## triclinic Ti₃O₅(SeO₃) [#1]
r²SCAN results
B/G ratio: 2.05
vl: 6.11 km s⁻¹
transverse elastic wave velocity vt: 3.32 km s⁻¹
Debye velocity: 3.70 km s⁻¹
θD: 469 K
minimum lattice thermal conductivity κ_min: 1.3 W/mK

## tetragonal Mg₄Pd₂Zn [#123]
r²SCAN results
remark: metallic, and in good metals electrons carry most of the heat
B/G ratio: 2.63
vl: 4.69 km s⁻¹
transverse elastic wave velocity vt: 2.35 km s⁻¹
Debye velocity: 2.64 km s⁻¹
θD: 299 K
minimum lattice thermal conductivity κ_min: 0.76 W/mK

## SrZn2AlGe [Imm2]
r²SCAN results
remark: metallic, and in good metals electrons carry most of the heat
B/G ratio: 1.27
vl: 4.98 km s⁻¹
transverse elastic wave velocity vt: 3.08 km s⁻¹
Debye velocity: 3.40 km s⁻¹
θD: 372 K
minimum lattice thermal conductivity κ_min: 0.84 W/mK

## orthorhombic Sr₄RhGa₃ [#25]
r²SCAN results
remark: metallic, and in good metals electrons carry most of the heat
B/G ratio: 1.80
vl: 3.60 km s⁻¹
transverse elastic wave velocity vt: 2.04 km s⁻¹
Debye velocity: 2.26 km s⁻¹
θD: 217 K
minimum lattice thermal conductivity κ_min: 0.44 W/mK

## Ni3IrZn4 [Pmmm]
r²SCAN results
remark: metallic, and in good metals electrons carry most of the heat
B/G ratio: 2.48
vl: 5.13 km s⁻¹
transverse elastic wave velocity vt: 2.63 km s⁻¹
Debye velocity: 2.95 km s⁻¹
θD: 382 K
minimum lattice thermal conductivity κ_min: 1.1 W/mK

## tetragonal Zr₆MnAu [#139]
r²SCAN results
remark: metallic, and in good metals electrons carry most of the heat
B/G ratio: 2.95
vl: 4.32 km s⁻¹
transverse elastic wave velocity vt: 2.09 km s⁻¹
Debye velocity: 2.35 km s⁻¹
θD: 252 K
minimum lattice thermal conductivity κ_min: 0.62 W/mK

## tetragonal Co₅Ga₄Al [#123]
r²SCAN results
remark: metallic, and in good metals electrons carry most of the heat
B/G ratio: 1.89
vl: 6.04 km s⁻¹
transverse elastic wave velocity vt: 3.36 km s⁻¹
Debye velocity: 3.74 km s⁻¹
θD: 493 K
minimum lattice thermal conductivity κ_min: 1.4 W/mK

## C9H8BrNO2 [P-1]
r2SCAN+rVV10 results
B/G ratio: 2.72
vl: 3.38 km s⁻¹
transverse elastic wave velocity vt: 1.68 km s⁻¹
Debye velocity: 1.88 km s⁻¹
θD: 260 K
minimum lattice thermal conductivity κ_min: 0.80 W/mK